| Crystal | Symmetry | Functional | Result | experimental value |
|---|---|---|---|---|
| benitoite (BaTiSi$_{3}$O$_{9}$) | - | r2SCAN | volumetric mass density 3.66 g/cc; formation energy with respect to competing phases -22 meV/atom; cohesive energy per atom 6.49 eV/atom | density = 3.65 g/cm³ (benitoite, single crystal) |
| CsTi$_{27}$Mo$_{6}$C$_{30}$O$_{6}$ | P$\bar{3}$1m | r2SCAN | computed band-gap energy 0.00 eV | - |